DFT results

When La8SiBi3Te4 in R-3m is calculated with r2SCAN+rVV10, the B_0 is 57 GPa. When Cs₃Er₂Br₉ in R3̄c, rhombohedral is calculated with r2SCAN+rVV10, the B_0 is 16 GPa. We ran r2SCAN on UNiGa₅ in P4/mmm, tetragonal and found that its B_0 is 102 GPa. We ran r2SCAN on Sr₂Pd₂Zn in Immm, orthorhombic and found that its B_0 is 55 GPa.